Os2B3 [P63/mmc, no. 194] was studied in time-dependent r²SCAN, where its main peak of electron energy loss by TDDFT equals 28.8 eV.
Within a fit to the RPA's screening (on r²SCAN's bands), LiBeSb [Pnma] is found to have an inverse range of the screening of 1.18 Å⁻¹.
Within at 0 K, the Pockels tensor, RbTlF4 [Pbcm, no. 57] is found to have a largest clamped Pockels coefficient r of 0.00 pm/V, a largest clamped n³r over the permittivity along the field of 0.00 pm/V and a clamped n³r in the best direction of 0.0 pm/V.
K2HgTe2 [Ibam] was studied in DFT-r2SCAN, where its electronic permittivity equals 5.25.
Within r²SCAN+rVV10, for the best-conducting or the mean polarisation, Y3ReB7 [Cmcm] (remark: above a zero of ε1 at 0.65 eV that is too damped to count) is found to have an energy of the lowest plasmon for the best-conducting or the mean polarisation of 18.93 eV.
LiH [P42/mnm, no. 136] was studied in DFT-r2SCAN, where its density equals 0.64 g/cm³ and its energy above competing phases equals 39 meV/atom. In experiments on LiH (rock-salt, Fm-3m), the density is 0.77 g/cm³.
Rb2Ba2PI3 [R-3m, no. 166] (element: Ba) was studied in r²SCAN+rVV10, harmonic, where its frequency of the lowest optical phonon at the zone's centre by r2SCAN with dispersion forces (negative if imaginary) equals 34 cm⁻¹, its highest phonon at Γ without the LO shift by r2SCAN equals 223 cm⁻¹, its lowest phonon among the waves that double the cell (negative if imaginary) by r2SCAN equals 17 cm⁻¹, its most imaginary phonon (negative, or 0 if there is none) by r2SCAN equals 0 cm⁻¹, its top of the phonon spectrum by r2SCAN equals 237 cm⁻¹ and its mean phonon frequency by r2SCAN equals 84 cm⁻¹.
KLiTe [P4/nmm, no. 129] was studied in DFT-r2SCAN, where its electronic permittivity equals 4.12.